DFT results

SrSbAsO6 (P312, trigonal) was studied in r2SCAN meta-GGA, where its volume per atom equals 13.5 Å3/atom. Within r2SCAN meta-GGA, Ca3Mg3Ni4O12 (Cmmm) is found to have a volume per atom of 11.0 Å3/atom. Within DFT (PBEsol), Li2Sc2TiRu3O12 (P1, triclinic) (remark: doubtful) is found to have a volume per atom of 10.0 Å3/atom. Cs3K2RbS6 (Imm2) was studied in r2SCAN meta-GGA, where its volume per atom equals 39.4 Å3/atom.